Calculated properties

tetragonal (P42/nmc) ZrO2 with Ca on 3.12% of the cation sites, compensating vacancies on 1.56% of the O sites and uncompensated vacancies on 1.56% of the O sites (stress-free, one quasi-random Zr31CaO62 cell) was studied in r2SCAN+rVV10 (remark: this method missed its lab check), where its mean static k value at fixed strain equals 46.3, its smallest principal component of the clamped static dielectric tensor equals 20.2, its median principal value of the static relative permittivity tensor, constant strain equals 56.9 and its greatest principal value of the static relative permittivity tensor at zero strain change equals 61.8. Within LDA, HfO2:Gd (Pca2₁, 6.25% cation-site substitution, 1.56% of O sites vacant for charge balance) ((001) film at -3% biaxial strain, one quasi-random Hf30Gd2O63 cell) (remark: not checked against measurements) is found to have a mean static k value at fixed strain of 20.2, an out-of-plane static relative permittivity of the film, strain-clamped of 22.1, a mean optical dielectric constant of 5.15, a clamped static relative permittivity along a (long axis) of 17.5, a low-frequency dielectric constant along [010], clamped cell of 21.0 and a static k value along the polar c axis at fixed strain of 22.1. Within HSE06, Ca-doped tetragonal (P42/nmc) HfO2 with Ca on 6.25% of cation sites and compensating vacancies on 3.12% of O sites (stress-free, one quasi-random Hf30Ca2O62 cell) (remark: the same calculation in r2SCAN+rVV10 missed its lab check; the tetragonal cell is distorted, and is tetragonal only on average) is found to have a mean static k value at fixed strain of 30.1, a smallest principal component of the clamped static dielectric tensor of 25.6, a median principal value of the static relative permittivity tensor, constant strain of 28.2 and a greatest principal value of the static relative permittivity tensor at zero strain change of 36.4. Within r2SCAN, t-phase Hf0.5Zr0.5O2 (space group P42/nmc) with 12.5 cation% Lu and 12.5 cation% Nb (stress-free, one quasi-random Hf12Zr12Lu4Nb4O64 cell) (remark: the same calculation in r2SCAN+rVV10 missed its lab check) is found to have a mean static k value at fixed strain of 40.8, a smallest principal component of the clamped static dielectric tensor of 20.8, a median principal value of the static relative permittivity tensor, constant strain of 47.7 and a greatest principal value of the static relative permittivity tensor at zero strain change of 53.9. Within PBEsol, O-deficient, Er-doped monoclinic ZrO2 (P21/c), 6.25% of cation sites holding Er and 1.56% of O sites empty for charge neutrality (clamped to the polar phase's (001) plane at -2% biaxial strain, in its own lowest orientation, one quasi-random Zr30Er2O63 cell) (remark: not checked against measurements) is found to have a mean static k value at fixed strain of 19.1, an out-of-plane static dielectric constant (constant strain, long axis parallel to the film normal, twofold axis perpendicular to it) of 16.5, a mean optical dielectric constant of 5.24, a smallest principal component of the clamped static dielectric tensor of 16.3, a median principal value of the static relative permittivity tensor, constant strain of 20.0 and a greatest principal value of the static relative permittivity tensor at zero strain change of 21.1. Within r2SCAN+rVV10 with PBEsol's Born charges and ε∞, rutile TiO2 with 2 Al for Ti and 1 O vacancy in 16 formula units (lowest arrangement found, (101) film strained 50% of the way to the lattice of IrO2, space group Cm, the ideal rutile cell's axes, single domain at 0 K and fixed strain) (remark: this method missed its lab check; the rutile cell can't hold a distortion that may lower it; a very soft mode makes the permittivity uncertain normal to the film; functionals give different space groups; for one orientation of the dopants; the cell is polar, so this may be a frozen ferroelectric's response; undoped rutile TiO2 comes out much too soft) is found to have a mean static relative permittivity of 296, a static relative permittivity along the film normal of 530, a static κ along the a axis of 93.2, a static κ along the b axis of 85.6 and a static permittivity ε_c of 710. rutile-type TiO2 ((110) film at -0.5% biaxial strain, space group Cmmm, the ideal rutile cell's axes a ≤ b, single domain at 0 K and fixed strain) was studied in LDA (remark: the same calculation in r2SCAN+rVV10 missed its lab check; undoped rutile TiO2 comes out much too soft), where its mean static relative permittivity equals 203, its static relative permittivity along the film normal equals 233, its static κ along the a axis equals 178, its static κ along the b axis equals 178 and its static permittivity ε_c equals 253. Gd-Nb co-doped m-ZrO2 (P21/c), 12.5 cat% Gd and 12.5 cat% Nb (stress-free, one quasi-random Zr24Gd4Nb4O64 cell) was studied in LDA, where its mean static k value at fixed strain equals 21.2, its smallest principal component of the clamped static dielectric tensor equals 16.8, its median principal value of the static relative permittivity tensor, constant strain equals 22.2 and its greatest principal value of the static relative permittivity tensor at zero strain change equals 24.5.